Q: What does PBE give for ordered GaAs0.2Sb0.8 in R3m, no. 160 (+2% biaxial strain in the (10-10) plane)?
A: The DOS within ~0.2 eV of EF is 0.024 states/eV per atom.

Q: What does LDA give for YCd3 in Fm-3m, no. 225 (at 4 GPa)?
A: The DOS within ~0.2 eV of EF is 0.295 states/eV per atom and the average Fermi velocity is 8.741 10⁵ m/s.

Q: What does PBE give for SiTeI2 in C2/m, no. 12 (remark: doubtful)?
A: The DOS within ~0.2 eV of EF is 0.302 states/eV per atom.

Task: estimate the LDA result for a two-dimensional structure of NbWTe4 (+1% uniaxial strain along a shortest lattice vector) (remark: doubtful: the average over energy may be far from the value at the Fermi level itself, and can even change the other way).
Answer: DOS within ~0.2 eV of EF 0.678 states/eV per atom

Q: What does LDA give for InV2CoH6 in Amm2, no. 38?
A: The DOS within ~0.2 eV of EF is 0.451 states/eV per atom.

Task: estimate the PBEsol result for TaRuCo2 in P4/mmm.
Answer: DOS within ~0.2 eV of EF 1.073 states/eV per atom and average Fermi velocity 3.126 10⁵ m/s

Q: What does LDA give for CoIr2RuSi4 in Pm, no. 6 (at 6 GPa)?
A: The DOS within ~0.2 eV of EF is 0.380 states/eV per atom and the highest spin moment of any atom is 0.001 μB.

Q: What does PBEsol give for a two-dimensional structure of Sn2VSe6?
A: The DOS within ~0.2 eV of EF is 0.501 states/eV per atom, the degree of spin polarisation around EF is 51.91 % and the highest spin moment of any atom is 1.011 μB.